{"compound": "*Ru(CH3CH) → *Ru + *CH3CH on Ru(0001)", "method": "rev-vdW-DF2", "remark": "this method puts whole depositions too far uphill", "ΔE of reaction with adsorbates at infinite separation [eV]": -0.19}
{"compound": "CH3CH2I* → CH2CH2I* + H* on Ni(111)", "method": "r2SCAN+rVV10//rev-vdW-DF2", "remark": "not checked against measurements", "ΔE of reaction with adsorbates at infinite separation [eV]": 0.65}
{"compound": "amorphous Al2O3 with 7.2 OH per nm²", "system": "reaction O-H* + SiMe2(C2H4CF3)(NMe2) → O-SiMe2(C2H4CF3)* + HNMe2 (SiMe2(C2H4CF3)(NMe2) = (dimethylamino)dimethyl(3,3,3-trifluoropropyl)silane), 1.11 nm² cell", "method": "rev-vdW-DF2//r2SCAN+rVV10", "remark": "not checked against measurements; one patch of a glass that a learned potential made; the gaseous product is hardly bound there; the slab has a lower form", "reaction energy from the separated reactants to the adsorbed products [eV]": -0.47}
{"compound": "(2×1)-reconstructed Si(100) carrying one H on every dimer atom", "system": "etch step (*Si)2(*SiH)SiH + H(g) → (*Si)(*SiH)SiH2 + *Si• (H• breaking the Si-Si back bond), 1.18 nm² cell", "method": "RPBE//r2SCAN+rVV10", "remark": "not checked against measurements", "E(product) − E(separated reactants) [eV]": -0.85}
{"compound": "the reaction AlH2(N(CH3)2)* → AlH(N(CH3)2)* + H* on Al-terminated θ-CuAl2(001)", "method": "optB88-vdW//rev-vdW-DF2", "remark": "this method puts whole depositions too far uphill", "ΔE of reaction with adsorbates at infinite separation [eV]": 0.13}
{"compound": "surface step CCH2CH2C* + O* → CCH2CHC* + OH* on the (111) face of iridium", "method": "RPBE//rev-vdW-DF2", "remark": "not checked against measurements", "ΔE of reaction with adsorbates at infinite separation [eV]": 0.63}
{"compound": "W(110) clean surface", "system": "reaction MoCl4* → MoCl3* + Cl* (further dissociation; following MoCl5 → MoCl4* + Cl*; the grafted Mo is bonded to four W of the surface), 1.13 nm² cell", "method": "r2SCAN+rVV10", "remark": "not checked against measurements", "ΔE to the best-site product found [eV]": -0.15}
{"compound": "fluorinated bixbyite In2O3(111), with 10.1 F per nm²", "system": "etch step *InF4 + *O + HF(g) + HF(g) → *InF4-F + *O-H + HF(g) (HF splitting its H-F bond over InF4 and O, with a second HF as the proton's relay), 1.78 nm² cell", "method": "HSE06-D3(BJ)//r2SCAN+rVV10", "remark": "not checked against measurements; the surface has many forms, and lower ones may exist", "E_rxn, isolated reactants to isolated products [eV]": -0.70, "reaction energy before product desorption, relative to the separated reactants [eV]": -1.50, "desorption energy of the gaseous reaction product [eV]": 0.81}
{"compound": "reaction Rh(Me-amd)(CO)2* + O* → Rh(CO)2* + CH3NC(CH3)(O)NCH3* on Rh(111)", "system": "Me-amd: N,N'-dimethylacetamidinate", "method": "r2SCAN+rVV10//rev-vdW-DF2", "remark": "this method puts whole depositions too far uphill; the slab's lower magnetic state isn't used", "ΔE of reaction with adsorbates at infinite separation [eV]": 0.86}
{"compound": "decomposition of the MoCl adsorbate to Mo and Cl adatoms on molybdenum (321)", "method": "rev-vdW-DF2", "remark": "this method puts whole depositions too far uphill", "ΔE of reaction with adsorbates at infinite separation [eV]": -0.07}
{"compound": "CCCC* → CCC* + C* on the Ni-terminated δ-Ni2Si(100) surface (b < a < c)", "method": "optB88-vdW//rev-vdW-DF2", "remark": "not checked against measurements", "ΔE of reaction with adsorbates at infinite separation [eV]": 0.94}
{"compound": "amorphous SiO2 with 4.1 OH per nm²", "system": "reaction O-H* + MoCp2H2 → O-MoH2(C5H5)* + CpH (MoCp2H2 = bis(cyclopentadienyl)dihydridomolybdenum), 1.45 nm² cell", "method": "rev-vdW-DF2//r2SCAN+rVV10", "remark": "not checked against measurements; one patch of a glass that a learned potential made; the reference surface relaxed to a lower form; the slab has a lower form", "reaction energy from the separated reactants to the adsorbed products [eV]": -0.46, "ΔE, separated reactants → separated products [eV]": 1.17, "reaction energy for desorption of the gaseous product [eV]": 1.63}
{"compound": "cleavage of hydrogen from surface-bound Ti(C2H5)F3, with Ti(C2H4)F3 and H both staying adsorbed, on Al3Ti(110) terminated by aluminum", "method": "r2SCAN+rVV10//rev-vdW-DF2", "remark": "this method puts whole depositions too far uphill", "ΔE of reaction with adsorbates at infinite separation [eV]": 0.45}
{"compound": "SiOCN (amorphous, 11 at% H, model formula Si40O40N18C10H14)", "system": "reaction Si-C + H2O → Si-OH + H-C of one molecule with one Si-C bond, at one 1.98 Å bond picked for a low transition state, with the attacked Si bonded to 3 O and 1 C, and the leaving C to 2 H and 2 Si at angles of 101°, 102° and 140° to the bond", "method": "rev-vdW-DF2 on r2SCAN+rVV10 geometries", "remark": "the same calculation in r2SCAN+rVV10 missed its lab check on reaction energies; the glass is a bond-switching model", "reaction energy ΔE referenced to the isolated molecule and the bare glass, negative if favorable [eV]": -2.58}
{"compound": "CHC(CF2)O* → CHC(CF)O* + F* on Cu(111)", "method": "r2SCAN+rVV10//rev-vdW-DF2", "remark": "not checked against measurements", "ΔE of reaction with adsorbates at infinite separation [eV]": -0.27}
{"compound": "reaction Al(CH3CH(CH2)CH3)(CH2CHCH2)* → Al(CH3CH(CH2)CH3)* + CH2CHCH2* on Al/Ni-terminated NiAl(110)", "method": "rev-vdW-DF2", "remark": "this method puts whole depositions too far uphill", "ΔE of reaction with adsorbates at infinite separation [eV]": 0.07}